With HSE06 ΔSCF on r2SCAN+rVV10 geometries, we obtain for a surface Al atom (bonded to 3 O, and to N of the adsorbate; 0.4 Å above the adsorbate-free surface's top heavy atom; Al-O 1.73 to 1.75 Å, Al-adsorbate N 1.94 Å) beside intact adsorbed Ta(NMe2)5 on clean α-Al$_{2}$O$_{3}$(0001) (adsorbate coverage of 0.73 per nm²) (remark: its lab check passed, but had no case like this; partly dissociated, with a bond stretched by over 18%; its calibration, in a metal, may not carry over; at best metastable, as a reacted form is lower) an Al 2p3/2 BE (vs. E$_{vac}$ of the adsorbate-free surface, one-point calibration to experiment) of 77.56 eV. Calculations on a surface Al atom (bonded to 3 N, and to O of the adsorbate; 1.7 Å below the adsorbate-free surface's top heavy atom) beside intact adsorbed EtOH on AlN(0001), with three F for every four top Al atoms (coverage 1.00 per nm²) with HSE06 ΔSCF on r2SCAN+rVV10 geometries (remark: its lab check passed, but had no case like this; the slab has an unscreened polarization field; the slab's own field lowers the top's lines by roughly 0.55 eV against the substrate's; its calibration, in a metal, may not carry over; a bond of the surface opens) yield an Al 2p3/2 BE (vs. E$_{vac}$ of the adsorbate-free surface, one-point calibration to experiment) of 80.36 eV. With PBEsol ΔSCF on r2SCAN+rVV10 geometries, we obtain for a surface Al atom (bonded to 6 Al, and to O of the adsorbate; 0.4 Å above the adsorbate-free surface's top heavy atom) beside intact adsorbed AlMe2(OiPr) on clean (111) surface of aluminum (adsorbate coverage of 0.91 per nm²) (remark: its lab check passed, but had no case like this) an Al 2p3/2 binding energy (referenced to the Fermi level, calibrated to one measured line) of 73.14 eV and an Al 2p3/2 CLS relative to the substrate component of 0.50 eV.